DFT results

We ran revTPSS on rhombohedral Ba2BiO6Ta (at 6 GPa) and found that its onset energy of strong light absorption (abs. coeff. 10/μm) is 3.238 eV, its optical reflectivity at a wavelength of 589 nm is 18.97 %, its refractive index at a wavelength of 589 nm is 2.543, its k at 589 nm is 0.000, its refractive index at a wavelength of 193 nm is 1.948 and its k at 193 nm is 1.464.

Experimentally, unstrained O2Se (P42/mbc) has a refractive index of 1.76 (at 589 nm). When O2Se in No. 26 (-2% (010) biaxial strain) is calculated with rev-vdW-DF2 (remark: doubtful: it relaxed to a cell whose proportions differ from the given one's by over 8%), the onset energy of strong light absorption (abs. coeff. 10/μm) is 3.837 eV, the optical reflectivity at a wavelength of 589 nm is 16.88 %, the refractive index at a wavelength of 589 nm is 2.395, the k at 589 nm is 0.000, the refractive index at a wavelength of 193 nm is 1.791 and the k at 193 nm is 1.607.